Computed values

Task: estimate the DFT-r2SCAN result for W4GeSi7 (space group Amm2, No. 38) (at a pressure of 8 GPa).
Answer: lattice constant a 9.020 Å, unit cell dimension b 4.508 Å, c 7.777 Å, density 10.55 g/cm3, mean nearest-neighbour (NN) spacing 2.574 Å and minimum first-shell coordination distance d_min of Si 2.564 Å

Q: What does PBE+D3(BJ) give for WAsI (space group P-6m2, No. 187)?
A: The lattice constant a is 3.353 Å, the c is 12.73 Å, the density is 10.34 g/cm3, the mean nearest-neighbour (NN) spacing is 2.674 Å, the minimum first-shell coordination distance d_min of I is 2.797 Å and the maximum first-shell bond length around iodine is 2.797 Å.

Q: What does DFT-PBE give for Pd8In3Bi (space group P-6m2, No. 187)?
A: The lattice constant a is 4.621 Å, the c is 11.44 Å, the density is 11.03 g/cm3 and the mean nearest-neighbour (NN) spacing is 2.718 Å.

When unstrained MnNiO3 (ilmenite, R-3) is measured, a = 4.905 Å (298 K).
Q: What does DFT-PBEsol give for ilmenite-type MnNiO3 (under biaxial strain of +0.8% in the (0001) plane)?
A: The lattice constant a is 4.890 Å, the c is 13.28 Å, the density is 5.856 g/cm3, the mean nearest-neighbour (NN) spacing is 1.889 Å, the minimum first-shell coordination distance d_min of Mn is 1.873 Å and the maximum first-shell bond length around manganese is 1.946 Å.

Q: What does PBE+D3(BJ) give for Sn3GeSe8 (space group P2/m) (+1% uniaxial strain along [100])?
A: The lattice constant a is 6.622 Å, the unit cell dimension b is 3.783 Å, the c is 11.89 Å, the density is 5.914 g/cm3, the mean nearest-neighbour (NN) spacing is 2.678 Å and the minimum first-shell coordination distance d_min of Ge is 2.614 Å.

As measured, unstrained KF (NaCl type, Fm-3m) has a density of 2.48 g/cm³ (293 K). As measured, unstrained KF (rock-salt, Fm-3m) has a = 5.35 Å (298 K).
Q: What does DFT-PBE give for rock-salt KF (under biaxial strain of +3.6% in the (111) plane)?
A: The lattice constant a is 5.497 Å, the density is 2.331 g/cm3, the mean nearest-neighbour (NN) spacing is 2.748 Å, the minimum first-shell coordination distance d_min of K is 2.748 Å, the maximum first-shell bond length around potassium is 2.748 Å and the strain along the (111) plane normal is -3.183 %.

Q: What does PBE+U give for SbFeAl2O6 (space group R3, No. 146)?
A: The lattice constant a is 5.150 Å and the c is 13.91 Å.

Task: estimate the DFT-PBE result for Ni3SO6 (space group R3, No. 146) (FM).
Answer: lattice constant a 4.951 Å, c 13.45 Å, density 5.307 g/cm3 and mean nearest-neighbour (NN) spacing 1.806 Å

Task: estimate the DFT-PBE result for Ga3Al2As5 (space group R3m, No. 160).
Answer: lattice constant a 4.061 Å, c 49.71 Å, density 4.476 g/cm3 and mean nearest-neighbour (NN) spacing 2.485 Å

Q: What does DFT-r2SCAN give for Nb2MoRu9 (space group P4/mmm) (-3% biaxial strain in the (110) plane)?
A: The lattice constant a is 3.844 Å, the c is 11.26 Å, the density is 11.91 g/cm3, the mean nearest-neighbour (NN) spacing is 2.645 Å, the minimum first-shell coordination distance d_min of Mo is 2.645 Å and the maximum first-shell bond length around molybdenum is 2.790 Å.

Measurements on ZrAl3 (I4/mmm) find a = 4.011, c = 17.32 Å (ZrAl3 type (DO23)) and a density of 4.1 g/cm³ (tetragonal).
Q: What does DFT-r2SCAN give for D023 ZrAl3 (space group I4/mmm, No. 139)?
A: The lattice constant a is 3.998 Å, the c is 17.22 Å, the density is 4.156 g/cm3, the mean nearest-neighbour (NN) spacing is 2.828 Å, the minimum first-shell coordination distance d_min of Zr is 2.829 Å and the maximum first-shell bond length around zirconium is 3.016 Å.

Q: What does DFT-PBEsol give for HgPb2Sn (space group Cm, No. 8)?
A: The lattice constant a is 6.053 Å, the unit cell dimension b is 3.407 Å, the c is 10.79 Å, the density is 11.08 g/cm3, the mean nearest-neighbour (NN) spacing is 3.194 Å and the angle β between the conventional lattice vectors a and c is 98.92 °.